Computed values

## Ta2Ir (I4/mmm)
HSE06 results
remark: without LO-TO splitting
highest zone-center phonon: 185 cm⁻¹

## Sc2ZnGa (P4/mmm)
SG4 results
remark: without LO-TO splitting
highest zone-center phonon: 283 cm⁻¹